First-principles data

## Zr3ScFe2Pd2 in I4mm
PBEsol results
energy of mixing from Zr2FePd and Sc2FePd in the P4/mmm structure: -6.915 meV/atom
Poisson's ratio (Hill average): 0.375
longitudinal speed of sound in a polycrystal: 4.932 km/s
transverse speed of sound in a polycrystal: 2.207 km/s
elastic Debye temperature: 290.7 K